Calculated properties

When an O atom (of a hydroxyl; neighbours Zn at 1.96 Å (which has 4 O), Zn at 2.01 Å (4 O); H at 0.967 Å; 0.97 Å from the defect) at interstitial H (charge -1; as a hydroxyl; nearest metals Zn at 2.4 Å, Zn at 2.4 Å, Ga at 2.7 Å, In at 3.0 Å and Zn at 3.4 Å) in low-density amorphous structure of InGaZnO₄ at 5.24 grams per cubic centimetre is calculated with r2SCAN meta-GGA (remark: not checked against measurements; a learned potential made the glass; metals trap two of the electrons, and in HSE06 such forms are almost never as stable as charge +1; includes a lasting rearrangement of the glass; without the cell's charged background, about 0.2 eV higher per unit of positive charge; with the core hole its sign may differ), the initial-state O 1s binding-energy shift (relative to its element's mean in the defect-free film) is -0.07 eV and the initial-state O 1s binding-energy shift (relative to the same atom without the defect) is 0.12 eV.